Simulation summary

Formula  System  Theory  Remark  Transition level above valence band of amorphous Si3N4 (+1/0) [eV]
interstitial Cu near the interface of SiO2 on Si3N4  0.5 Å into the amorphous SiO2 from interface 2, bonded to 2 N + 2 O at charge +2, bonded to 1 N + 1 O + 2 Si at charge -1  DFT (r2SCAN)  one site in one model; a metastable level in HSE06; its depth differs with its charge; the same calculation in HSE06 missed its lab check  2.35